DFT results

Formula; Symmetry; Functional; Remark; Result
RaBaCu4As4; P4mm; r2SCAN, from the optical spectrum; -; ħω_p (Drude) 4.25 eV
Tl2SrCl4; I4/mmm; r2SCAN+rVV10; without LO-TO splitting; highest-frequency Γ mode without LO–TO splitting 198 cm^-1